SrGe2I6 (C2/m), -1% biaxial strain in the (001) plane
functional: r²SCAN+rVV10
mean atomic volume: 39 A^3/atom

Al1 Fe2 Hf1 (Pm-3m)
functional: TM
density of states N(E) averaged over approximately E_F ± 0.4 eV: 1.129 states/eV per atom
largest local magnetic moment (spin contribution): 0.068 μB

C2N4O4Se3 (C2/c)
functional: HSE06+D3
electron effective mass m*: 2.35 mₑ

C12H12N2Te2 (P-1), at 1 GPa
functional: rVV10
electron effective mass m*: 0.86 mₑ